DFT results

We ran DD-r2SCAN + one-dimensional multiphonon theory with HSE06 coupling on the vacancy–C complex (V(Si)–C(Si)) in 4H-silicon carbide (both defect sites at hexagonal (h) Si positions, net magnetization 1 μB in charge state +1 and 0 μB in charge state 0) (remark: the same atoms are lower as another defect; may be a broken-symmetry spin state; the spin is unsure; from an extrapolated curve; other routes probably dominate; such values missed their lab check badly, and real capture can be far faster) and found that its direct multiphonon-emission cross section for conduction-band electron capture at room temperature, q = +1 is 5.4e-22 cm².